Computed values

HfZrPdAg in P4mm / r²SCAN / resistivity–mean free path product along the worst axis 15.2 ×10⁻¹⁶ Ω m²
CsNbS$_3$ in P2$_1$/m / HSE06 / computed energy band gap 1.46 eV